Computed values

| Compound | Symmetry | Method | Computed E_gap [eV] |
|---|---|---|---|
| KLaTi2O6 | Amm2 | r2SCAN | 2.31 |